First-principles data

crystal, case, method, remark, result
Nb in place of one Ti atom 4.6 Å below the Si/Ti-terminated C54-TiSi2(131) surface, axes a < b < c, r2SCAN+rVV10 on rescaled rev-vdW-DF2 geometries, the same calculation in rev-vdW-DF2 missed its lab check on pure metals, "substitution energy E_sub (Nb on the Ti site, elemental solid reference states) -0.04 eV"
Ru in place of one Ni atom 1.4 Å below the Al-terminated NiAl(100) surface, -, BEEF-vdW on rescaled rev-vdW-DF2 geometries, the same calculation in rev-vdW-DF2 missed its lab check on pure metals; the clean slab may be magnetic, "energy to replace one nickel atom with ruthenium, using solid ruthenium and ferromagnetic solid nickel as reservoirs -0.29 eV"
Pd in place of one Ti atom 5.1 Å below the Si/Ti-terminated TiSi(210) surface, axes b < c < a, rev-vdW-DF2, this method missed its lab check on pure metals, "substitution energy E_sub (Pd on the Ti site, elemental solid reference states) 1.73 eV"
La-for-Ru substitution in amorphous Ru72B28, mean over sites, DFT (r2SCAN), not checked against measurements; a learned potential made the glass, E_sub (vs. bulk La and bulk Ru) 1.16 eV
Pd in place of one Si atom in the top plane of the Mo/Si-terminated tetragonal MoSi2(110) surface, -, rev-vdW-DF2, this method missed its lab check on pure metals, "substitution energy E_sub (Pd on the Si site, elemental solid reference states) -0.29 eV; ΔE_seg (this site minus the equivalent site at 4.5 Å depth) -2.55 eV"
Ta-for-Hf substitution in amorphous Hf41Si11N48, mean over sites, RPBE on r2SCAN geometries, not checked against measurements; a learned potential made the glass, E_sub (vs. bulk Ta and bulk Hf) 1.31 eV
Ta in place of one N atom 4.3 Å below the TiN(100) surface, Ta relaxes off the site, r2SCAN+rVV10 on rescaled rev-vdW-DF2 geometries, the same calculation in rev-vdW-DF2 missed its lab check on pure metals, "E_f(Ta_N) with μ_Ta from bulk Ta and μ_N = E(NH3, g) − 3/2 E(H2) 11.96 eV"
As_Zr defect 1.1 Å beneath the Si-terminated (021) surface of ZrSi2, "axes c < a < b, As relaxes off the site", rev-vdW-DF2, "this method missed its lab check on pure metals; metastable, as a structure with a displaced host atom lies lower", "substitution energy of As for Zr (As referenced to gas-phase AsH3 minus 3/2 H2, Zr to solid Zr) 2.46 eV"
Pt-for-Ta substitution in amorphous Ta40W35Si25, mean over sites, DFT (r2SCAN), not checked against measurements; a learned potential made the glass; only 2 sites gave a value, E_sub (vs. bulk Pt and bulk Ta) -0.11 eV
Rh_Pt defect 4.0 Å beneath the Si-terminated (011) surface of PtSi, axes b < a < c, RPBE on rescaled rev-vdW-DF2 geometries, the same calculation in rev-vdW-DF2 missed its lab check on pure metals, "substitution energy E_sub (Rh on the Pt site, elemental solid reference states) -0.51 eV"
Au-for-W substitution in amorphous W39Si23N38, mean over sites, RPBE on r2SCAN geometries, not checked against measurements; a learned potential made the glass, E_sub (vs. bulk Au and bulk W) 0.94 eV
Zn-for-Ta substitution in amorphous Ta50N32O18, mean over sites, DFT (r2SCAN), not checked against measurements; a learned potential made the glass, E_sub (vs. bulk Zn and bulk Ta) 1.04 eV